At the PET-OMAD-S (machine-learned potential) level, calcite-type indium borate shows a C44 of 67.20 GPa, a highest Gamma-point phonon wavenumber of the calculated cell of 1212 cm⁻¹, a Voigt-Reuss-Hill Poisson ratio ν_VRH of 0.301, a polycrystalline longitudinal sound velocity of 6.881 km s⁻¹, a S-wave velocity of the polycrystalline material of 3.673 km s⁻¹ and a Debye temperature ΘD from the average sound velocity of 557.8 K.

According to HSEsol, cubic InAuSn [F-43m] has a C44 of 19.81 GPa, a Voigt-Reuss-Hill Poisson ratio ν_VRH of 0.385, a polycrystalline longitudinal sound velocity of 3.235 km s⁻¹, a S-wave velocity of the polycrystalline material of 1.398 km s⁻¹ and a Debye temperature ΘD from the average sound velocity of 164.0 K.

At the MACE-MPA-0 (machine-learned potential) level, hexagonal WPd3 [P63/mmc] shows a C44 of 67.44 GPa, a Voigt-Reuss-Hill Poisson ratio ν_VRH of 0.330, a polycrystalline longitudinal sound velocity of 4.837 km s⁻¹, a S-wave velocity of the polycrystalline material of 2.435 km s⁻¹ and a Debye temperature ΘD from the average sound velocity of 327.7 K.

At the PBE0 level, MgIn2SiO6 [R-3] shows a C44 of 85.13 GPa, a highest Gamma-point phonon wavenumber of the calculated cell of 751.0 cm⁻¹, a Voigt-Reuss-Hill Poisson ratio ν_VRH of 0.242, a polycrystalline longitudinal sound velocity of 6.927 km s⁻¹, a S-wave velocity of the polycrystalline material of 4.040 km s⁻¹ and a Debye temperature ΘD from the average sound velocity of 615.5 K.